At the HISS level, a (001)-oriented surface of YZr$_5$Zn$_6$ [Immm] (7.1 Å film) shows a theoretical band gap of 0.00 eV.
According to r2SCAN+D3(BJ), InGa2TeSSe [Cm, no. 8] has a theoretical band gap of 1.09 eV.
At the HSEsol+SOC level, Ba2CaIn2Sb4 [C2/m] shows a theoretical band gap of 0.00 eV.
At the HSE06 level, PdPt3Cu4 [Im-3m] shows a theoretical band gap of 0.00 eV.